According to r2SCAN ΔSCF on r2SCAN+rVV10 geometries, an O atom (bonded to H and S) of intact adsorbed MeSO3H on bare Cu(111) slab (coverage 1.14 per nm²) (remark: its lab check passed, but had no case like this) has an O 1s core-level binding energy relative to EF (calibrated against one experimental peak) of 533.25 eV. At the r2SCAN ΔSCF on r2SCAN+rVV10 geometries level, an O atom (in H5HfO3Si; bonded to H and Hf; accepting an H bond from O; one of 2 alike) of the adsorbed product of the step Hf-O-H* + SiH3(NiPr2) → Hf-O-SiH3* + HNiPr2 (earlier: HfCl4 binds at O-H and loses Cl as HCl, then H2O replaces the grafted group's Cl with OH, releasing HCl (three times)) on α-cristobalite SiO2(101) slab with single (Q3) silanols at a coverage of 4.9 nm⁻² (coverage 0.61 per nm²) (remark: its lab check passed, but had no case like this; the product may have lower forms) shows a BE(O 1s) relative to E_vac of the surface prior to adsorption (single-line experimental calibration) of 537.69 eV, an O 1s core-level shift with respect to the substrate line of -0.28 eV, an O 1s BE shift from the substrate line (initial-state part only) of -0.25 eV and a final-state (screening) contribution to the O 1s binding energy shift from the substrate line of -0.03 eV.